Computed values

According to r²SCAN, the (001) surface of Rb2BeH4 (Pnma) has an IP of 4.5 eV. According to r2SCAN+rVV10, tetragonal ZnSe2 (#84) has a total magnetic moment per atom of 0.0 μ_B/atom. At the r2SCAN+rVV10 level, the (2-1-13) surface of Cs2SnGeBr6 (R3) shows a γ_surf of 0.2 J m⁻². At the r²SCAN level, a H interstitial (H(i)) in monoclinic AlB2P3 (#9) shows an E_bind (single H interstitial) of -1.24 eV, a ΔV on adding one H atom of 7.9 Å³ and a net spin moment change of the simulation cell after inserting one hydrogen atom of 1 μ_B. At the r²SCAN level, RaAg2GeS4 (I222) shows a total magnetic moment per atom of 0.0 μ_B/atom. According to r2SCAN+rVV10, monoclinic Ti3K4S14 (#15) has a calculated band gap of 0.9 eV. According to r2SCAN+rVV10, monoclinic ordered LiIn0.5Ga0.5TeSe (#5) has a D_calc of 4.61 g/cm3, a formation energy with respect to competing phases of 24 meV/atom and a cohesive energy of the solid of 3.29 eV atom⁻¹. At the r²SCAN level, PdGeSe (P213) shows a total magnetic moment per atom of 0.0 μ_B/atom. According to r²SCAN, Sr2PtGeO6 (Fm-3m) has a volume of 12 Å^3/atom. At the r2SCANh level, monoclinic Nb8SnCa7F48 (#8) shows a D_calc of 2.87 g/cm3 and a formation energy with respect to competing phases of 28 meV/atom. According to r²SCAN, the (001) face of monoclinic ordered W1.5Mo0.5N3 (#4) has an electron work function of 7.2 eV. At the r²SCAN level, tetragonal Al7Cu9Te16 (#81) shows a compression modulus of 56 GPa. According to r²SCAN, rhombohedral Nb4Bi3Na8SbO24 (#146) has a volume of 13 Å^3/atom. At the r2SCAN+rVV10 level, rhombohedral SnSb6 (#166) shows a D_calc of 7.00 g/cm3, a formation energy with respect to competing phases of 49 meV/atom, a cohesive energy of the solid of 2.85 eV atom⁻¹ and a D(E_F) of 0.54 per eV per atom. According to r2SCAN+rVV10, orthorhombic MgLi6Te4 (#63) has a volume of 25 Å^3/atom. According to r²SCAN, double perovskite CdBa2TeO6 (remark: no self-trapped carrier was found) has a stabilization energy due to electron self-trapping of 0.00 eV. At the r2SCAN+U level, tetragonal SnMnLi2O4 (#76) shows a modulus of elasticity in shear of 52 GPa and a tensile modulus of 133 GPa. According to r²SCAN, triclinic Nb4TiHf2C5 (#2) has a total magnetic moment per atom of 0.0 μ_B/atom. At the r²SCAN level, rhombohedral Bi4HgAu6FeSb12 (#148) shows a compression modulus of 71 GPa. At the r²SCAN level, orthorhombic LiSbS2 (#62) shows a D_calc of 3.57 g/cm3, a formation energy with respect to competing phases of -14 meV/atom and a cohesive energy of the solid of 3.30 eV atom⁻¹. At the r²SCAN level, Ti2Mn2Pd3Bi (P4/nmm) shows a total magnetic moment per atom of 0.2 μ_B/atom. According to r²SCAN, the (0001) face of rhombohedral Bi2Sn12HgPt2Ir11 (#166) (another termination) has a γ_surf of 0.3 J m⁻². According to r²SCAN, the (201) face of tetragonal Nb4O5 (#137) has a γ_surf of 1.5 J m⁻². According to r²SCAN, tetragonal Zn2Pt5Hf (#139) has a D_calc of 17.59 g/cm3, a formation energy with respect to competing phases of 32 meV/atom, a cohesive energy of the solid of 5.57 eV atom⁻¹ and a D(E_F) of 0.34 per eV per atom.